When Au on Si's site next to B on Si's site in diamond cubic Si [Fd-3m] (charge 0, Cs but nearly C3v symmetry, atom: the defect's B, with 3 Si and 1 Au as neighbours) is calculated with DFT (r2SCAN) (remark: the ground state's spin is unsure; a nearby empty level may soften the modes too much; another spin is lower in r2SCAN), the on-site force constant (stiffest axis, with all other atoms held) is 13.8 eV/Å², the on-site force constant (middle axis, with all other atoms held) is 12.1 eV/Å² and the on-site force constant (softest axis, with all other atoms held) is 7.03 eV/Å². When a H interstitial next to Si-site P (H_{i}–P_{Si}) in β-Si3N4 (charge 0, Cs symmetry, atom: the defect's H, with 1 N as neighbours) is calculated with DFT (r2SCAN), the on-site force constant (stiffest axis, with all other atoms held) is 46.3 eV/Å², the on-site force constant (middle axis, with all other atoms held) is 3.90 eV/Å², the on-site force constant (softest axis, with all other atoms held) is 0.50 eV/Å² and the harmonic zero-point energy with H less that with D is 87 meV.